Computed values

Formula; Case; Functional; Remark; Energy change on adsorption of the intact molecule (negative if bound) [eV]
clean Ru(0001); "MoO2Cl2 adsorbed on a full inhibitor layer of 3-hexyne (bound by hexyne → C6H9* + ½ H2; 3.2 per nm²), slab cell with a surface area of 1.57 nm²"; optB88-vdW//r²SCAN+rVV10; not checked against measurements; -0.72
alpha-cristobalite SiO2(101) with 4.9 surface NH2 sites/nm²; (dimethylamino)trimethylsilane adsorbed, slab cell with a surface area of 1.63 nm²; optB88-vdW//r²SCAN+rVV10; "not checked against measurements; the slab has a lower form; the surface is metastable, as it has a lower form"; -0.82